transition-state theory on rev-vdW-DF2//r²SCAN+rVV10 predicts that the reaction O-Ti(OEt)3* + H → O-Ti(OEt)2* + EtOH (ligand's removal by a hydrogen atom; following O-H* + Ti(OEt)4 → O-Ti(OEt)3* + EtOH; the grafted Ti is bonded to one O of the surface) on α-cristobalite SiO2(101) slab with 4.9 single Si–OH groups per square nanometer of surface (cell area 1.63 nm²) (remark: not checked against measurements) has a log10 reaction rate (s⁻¹ per free site, from the gas, 1 Torr, 100 °C) of 3.7, a log10 reaction rate (s⁻¹ per free site, from the gas, 1 Torr, 200 °C) of 3.9, a log10 reaction rate (s⁻¹ per free site, from the gas, 1 Torr, 300 °C) of 4.0 and a log10 reaction rate (s⁻¹ per free site, from the gas, 1 Torr, 400 °C) of 4.1.